{"formula": "the gas-phase reaction CoCp2 + SiCl(OSiH3)3 → CoCpCl + Si(OSiH3)3(cyclo[CHCHCHCHCH])", "case": "second reactant: a molecular model of a chloride; surface modeled: silica", "xc": "PBE0-D3(BJ)//ωB97X-D3(BJ)", "remark": "not checked against measurements; part of the path wasn't followed, so the barrier may be higher", "activation enthalpy at 298 K relative to the separated reactants on the doublet surface [kJ mol⁻¹]": 146.6}
{"formula": "metathesis reaction SiHCl2CH3 + Al(CH3)3 → SiCl2(CH3)2 + AlH(CH3)2 in the gas phase", "xc": "ωB97M-V//ωB97X-D3(BJ)", "remark": "not checked against measurements", "enthalpic barrier at 298 K from infinitely separated reactants along the singlet reaction path [kJ mol⁻¹]": 81.9}
{"formula": "gas-phase protolysis Ni(CH2CHCH2)Cp + HBr → NiCpBr + CH3CHCH2", "xc": "r²SCAN-D4//ωB97X-D3(BJ)", "remark": "the same calculation in ωB97M-V missed its lab check on activation energies", "enthalpic barrier at 298 K from infinitely separated reactants along the singlet reaction path [kJ mol⁻¹]": 35.8}
{"formula": "gas-phase reaction SiH2(NEt2)2 + HF → SiH2F(NEt2) + HNEt2", "xc": "ωB97M-V//PBE0-D3(BJ)", "remark": "not checked against measurements; the reactants first form a complex; the barrier from the reactants' complex may be much higher", "ΔH‡ (298 K), one step, relative to separated reactants [kJ mol⁻¹]": -3.1, "one-step Gibbs activation energy at 298 K and 1 bar with respect to the free reactants [kJ mol⁻¹]": 47, "one-step Gibbs activation energy at 500 K and 1 bar with respect to the free reactants [kJ mol⁻¹]": 80, "one-step Gibbs activation energy at 700 K and 1 bar with respect to the free reactants [kJ mol⁻¹]": 113}
{"formula": "the gas-phase oxidative addition Ir(hfac)(CO)2 + HI → IrH(hfac)I(CO)2", "case": "hfac: hexafluoroacetylacetonate", "xc": "r²SCAN-D4//ωB97X-D3(BJ)", "remark": "the same calculation in ωB97M-V missed its lab check on activation energies", "enthalpic barrier at 298 K from infinitely separated reactants along the singlet reaction path [kJ mol⁻¹]": 9.3}
{"formula": "metathesis reaction GeH4 + Al(C2H5)3 → GeH3CH2CH3 + AlH(C2H5)2 in the gas phase", "xc": "PW6B95-D3(BJ)//ωB97X-D3(BJ)", "remark": "not checked against measurements", "enthalpic barrier at 298 K from infinitely separated reactants along the singlet reaction path [kJ mol⁻¹]": 91.1}
{"formula": "gas-phase abstraction Cu(Me-amd) + H → Cu(CH3NC(CH2)NCH3) + H2", "case": "Me-amd: N,N'-dimethylacetamidinate", "xc": "PBE0-D3(BJ)//ωB97X-D3(BJ)", "remark": "the same calculation in ωB97M-V missed its lab check on activation energies", "activation enthalpy at 298 K relative to the separated reactants on the doublet surface [kJ mol⁻¹]": 17.2}
{"formula": "gas-phase oxidative addition Ir(EtCp)(CO) + CH3CH2I → Ir(C2H5)(EtCp)I(CO)", "xc": "r²SCAN-D4//ωB97X-D3(BJ)", "remark": "the same calculation in ωB97M-V missed its lab check on activation energies; strong spin-orbit coupling is left out; backside and radical paths weren't searched", "enthalpic barrier at 298 K from infinitely separated reactants along the singlet reaction path [kJ mol⁻¹]": -43.2}